| Formula | Case | Theory | Remark | Energy of the highest occupied state referenced to the atom-side vacuum level [eV] | Bottom empty electronic level, measured from the vacuum level on the side where the atom sits [eV] |
|---|---|---|---|---|---|
| one Ti atom on free-standing monolayer InSe with one Se vacancy in the upper face | where it lands from above, in a periodic sheet of 63 atoms | r2SCAN+rVV10 | - | -5.09 | -4.06 |
| one Sr atom on a free-standing pristine PtSe₂ monolayer with the octahedral 1T structure | adatom binding site, substrate supercell of 48 atoms | HSE06+rVV10 on r2SCAN+rVV10 geometries | - | -4.18 | -3.25 |
| one Ru atom on a free-standing pristine PtSe₂ monolayer with the octahedral 1T structure | adatom binding site, substrate supercell of 48 atoms | r2SCAN+rVV10 | - | -5.07 | -4.55 |
| one Sb atom on a free-standing pristine SnS₂ monolayer with the octahedral 1T structure | adatom binding site, substrate supercell of 48 atoms | HSE06+rVV10 on r2SCAN+rVV10 geometries | the spin state depends on the k-mesh | -5.23 | -4.74 |
| one Mo atom on free-standing monolayer 1H-MoSe2 with one Mo vacancy | adatom binding site, substrate supercell of 80 atoms | HSE06+rVV10 on r2SCAN+rVV10 geometries | - | -5.25 | -4.24 |
| one Sn atom on free-standing monolayer 1H-WS2 with one W vacancy | where it lands, in a periodic sheet of 80 atoms | r2SCAN+rVV10 | - | -5.22 | -4.81 |
| one Ga atom on free-standing monolayer h-BN with a Stone-Wales defect | where it lands from above, in a periodic sheet of 72 atoms | HSE06+rVV10 on r2SCAN+rVV10 geometries | the atom heals the defect | -3.70 | -2.37 |
| one Nb atom on free-standing monolayer h-BN with a six-atom hole (one ring) whose 6 rim atoms each carry one H | where it lands, in a periodic sheet of 72 atoms | HSE06+rVV10 on r2SCAN+rVV10 geometries | - | -4.06 | -2.19 |
| one Bi adatom on free-standing monolayer h-BN with a Stone-Wales defect | relaxed adsorption geometry, approach from above, periodic sheet of 72 atoms | HSE06+rVV10 on r2SCAN+rVV10 geometries | the atom heals the defect | -5.59 | -2.87 |
| lone palladium atom on a free-standing one-layer 1H-MoTe₂ membrane with one vacant Te column (two Te atoms missing) | adatom binding site, substrate supercell of 61 atoms | HSE06+rVV10 on r2SCAN+rVV10 geometries | - | -5.25 | -3.78 |
| single Nb atom on freestanding pristine monolayer GaSe | adatom binding site, substrate supercell of 64 atoms | r2SCAN+rVV10 | - | -3.98 | -3.35 |
| one Nb atom on free-standing pristine monolayer 1T-SnS2 | where it lands, in a periodic sheet of 48 atoms | HSE06+rVV10 on r2SCAN+rVV10 geometries | the spin state depends on the k-mesh | -5.12 | -4.79 |
| one molybdenum atom on free-standing monolayer 1H-WSe₂ with oxygen in place of one selenium of the upper face | relaxed adsorption geometry, approach from above, periodic sheet of 81 atoms | HSE06+rVV10 on r2SCAN+rVV10 geometries | - | -4.22 | -3.61 |
| one Sn atom on free-standing pristine monolayer 1H-MoTe2 | where it lands, in a periodic sheet of 63 atoms | r2SCAN+rVV10 | - | -4.58 | -3.90 |
| Zn adatom on free-standing single-layer hexagonal BN with a four-atom vacancy (one N plus its three nearest neighbours) and 6 O-substituted rim atoms | adatom binding site, substrate supercell of 68 atoms | r2SCAN+rVV10 | - | -5.30 | -0.99 |
| one Nb atom on free-standing pristine monolayer 1T-PtSe2 | where it lands, in a periodic sheet of 48 atoms | r2SCAN+rVV10 | - | -4.98 | -4.72 |